Simulation summary

gaseous RuCl2F2 | r2SCAN-D4//ωB97X-D3(BJ) | energy of the triplet relative to the quintet: 31.4 kJ/mol | energy of the singlet relative to the quintet: 51.4 kJ/mol